| crystal | system | theory | remark | frozen-atom removal energy (to take neutral HfCl far away with every atom frozen) [eV] |
|---|---|---|---|---|
| a-HfO₂ dosed with 0.8 HCl per nm², starting from the bare surface | recoil ejection of HfCl from the surface, kick along the outward normal to the group HfCl as a whole, which has 5 Hf-O bonds to the surface and whose Hf lies 2.21 Å below the highest atom, 1.19 nm² cell at 0 K | HSE06 on r2SCAN geometries | not checked against measurements; a learned potential made the glass | 19.62 |